First-principles data

compound  system  functional  remark  log10(k_Eyring/s⁻¹) per bond at 80 °C with 1 mol/L etchant  log10(k_Eyring/s⁻¹) per bond at 160 °C with 1 mol/L etchant
breaking of the In-O bond in a cluster model of In2O3, In(OH)F(H2O)-OIn(OH)2(H2O), on reaction with H3PO4 in the aqueous phase  pathway with the entering group first bound to the metal, at 1 M etchant with 3 more explicit waters  PBE0-D3(BJ)/SMD//B3LYP-D4  this method missed its lab check; the change with temperature is unreliable; the metal has fewer neighbors than in many solids, so may react far more easily than its film; the metal may hold too few waters; ωB97M-V's barriers on metals are below measured ones; forms with a further bridge, which can be much lower, were left out  6.5  7.5